- Sr2MgPt4Ge3 (P-4m2): r²SCAN R at λ = 450 nm 47 %, R at λ = 550 nm 51 %, R at λ = 633 nm 57 %, R at λ = 650 nm 58 %